Computed values

Compound; Symmetry; Case; Theory; Remark; N↑ − N↓ summed over all Hf atoms [electrons]; N↑ − N↓ summed over all O atoms [electrons]; N↑ − N↓ summed over all S atoms [electrons]; N↑ − N↓ summed over all Ti atoms [electrons]
monoclinic HfO2; P21/c; S on O's site next to Ti on Hf's site, charge +1, spin 1/2, on the O site with 3 Hf at a mean 2.08 Å, about C1 symmetry; r2SCAN on HSE06 geometries; this charge is never the stable one; 0.03; 0.47; 0.49; 0.01